Task: estimate the HSE06 result for Li2MgS4Sn (space group I-4, no. 82).
Answer: lattice thermal conductivity along a at 300 K by the Boltzmann equation in HSE06 8.85 W/(m K), lattice thermal conductivity along b at 300 K by the Boltzmann equation in HSE06 8.85 W/(m K), lattice thermal conductivity along c at 300 K by the Boltzmann equation in HSE06 11.05 W/(m K), free path beyond which half of the heat is carried at 300 K by the Boltzmann equation in HSE06 89.6 nm, mean lattice thermal conductivity with one isotope of each element at 300 K by the Boltzmann equation in HSE06 9.99 W/(m K) and share of the heat-carrying phonons' scattering that is by four-phonon collisions at 300 K by the Boltzmann equation in HSE06 10.2 %

Q: What does HSE06 give for ilmenite-type magnesium titanium trioxide (temperature: 300)?
A: The lattice thermal conductivity in its best direction at 300 K by the Boltzmann equation in HSE06 is 11.48 W/(m K), the mean lattice thermal conductivity with one isotope of each element at 300 K by the Boltzmann equation in HSE06 is 11.27 W/(m K), the share of the heat-carrying phonons' scattering that is by four-phonon collisions at 300 K by the Boltzmann equation in HSE06 is 4.4 %, the free path beyond which half of the heat is carried at 300 K by the Boltzmann equation in HSE06 is 43.8 nm, the lattice thermal conductivity along a at 300 K by the Boltzmann equation in HSE06 is 11.48 W/(m K) and the lattice thermal conductivity along b at 300 K by the Boltzmann equation in HSE06 is 11.48 W/(m K).
Measurements on it find a thermal conductivity of 6.7 W/(m K) (ceramic, 298 K, 1.7% porosity).

Q: What does r2SCAN+U give for As4Ba2Fe2O11 (space group I4/mcm, no. 140) (gap: HSE06, wavelength: 589, thickness: 500)?
A: The theoretical Kane energy of the transition across the least direct gap is 0.00 eV.

Task: estimate the TASK result for GaS6Sc3 (space group R3, no. 146).
Answer: theoretical band gap 2.0 eV

Task: estimate the r2SCAN result for the (010) surface of Pb2Ti3O8 (space group Cmc21).
Answer: ionization potential 5.4 eV

Task: estimate the HSE06 result for Ba3NiO4 (space group R3c, no. 161).
Answer: theoretical band gap 3.6 eV

Q: What does HSE06 give for BaSbTe3 (space group P2_12_12_1, no. 19)?
A: The theoretical least direct gap is 1.13 eV.

Q: What does Boltzmann equation in r2SCAN+U give for Cu2NiO5Si (space group C2/m, no. 12) (remark: without scattering by spins)?
A: The ratio of the best direction's lattice thermal conductivity to the worst's at 300 K by the Boltzmann equation in r2SCAN+U is 2.50, the lattice thermal conductivity in r2SCAN+U at 300 K in the worst direction is 4.40 W/(m K) and the mean lattice thermal conductivity at 300 K by the Boltzmann equation in r2SCAN+U is 7.07 W/(m K).

Q: What does r2SCAN give for K5Na3Nb3O24Ta5 (space group P1, no. 1)?
A: The theoretical band gap is 2.6 eV.

Q: What does r2SCAN+rVV10 give for Bi2SiZn(1 1 4) surface (space group I-42d, no. 122)?
A: The surface energy is 0.6 J/m².

Task: estimate the anisotropic Eliashberg theory in r2SCAN result for Hf4C3N (space group R-3m).
Answer: superconducting temperature by anisotropic Eliashberg theory in r2SCAN 0.0 K

Task: estimate the HSE06 result for MgO6Ti2Zn (space group R3, no. 146).
Answer: net moment 0.0 μB per atom

Task: estimate the r2SCAN result for Ga3O3N (space group R-3m).
Answer: lattice thermal conductivity in its best direction at 300 K by the Boltzmann equation in r2SCAN 15.62 W/(m K)

Q: What does r2SCAN give for GdMoO5 (space group P2_1/c, no. 14)?
A: The energy of formation is -2.6 eV per atom.

Q: What does r2SCAN+rVV10 give for the (110) surface of Sc2Ge2O7 (space group Fd-3m)?
A: The ionization potential is 6.6 eV.

Q: What does r2SCAN give for Bi3O7Sb (space group P-1, no. 2)?
A: The net moment is 0.0 μB per atom.